Computed values

TiW2 in I4/mmm by DFT-PBEsol => a-axis length 3.141 Å, unit-cell parameter c 9.496 Å, density 14.73 g/cm3, mean nearest-neighbour (NN) spacing 2.699 Å